formula & symmetry & method & result \\
\hline
K2Fe(AsO4)2 & P-3 & r2SCAN+U & minimum arsenic–oxygen bond distance d$_{min}$ 1.67 Å; minimum iron–oxygen bond distance d$_{min}$ 1.94 Å; minimum potassium–oxygen bond distance d$_{min}$ 2.64 Å \\
MnP-type palladium monogermanide & - & r2SCAN & minimum palladium–germanium bond distance d$_{min}$ 2.49 Å \\
Sc$_3$RhZn$_2$ & Cmmm, orthorhombic & r2SCAN & minimum scandium–rhodium bond distance d$_{min}$ 2.77 Å; minimum scandium–zinc bond distance d$_{min}$ 2.86 Å \\
K$_2$Li$_2$ZrSe$_4$ & C2/m, monoclinic & r2SCAN & minimum lithium–selenium bond distance d$_{min}$ 2.47 Å; minimum zirconium–selenium bond distance d$_{min}$ 2.72 Å; minimum potassium–selenium bond distance d$_{min}$ 3.34 Å \\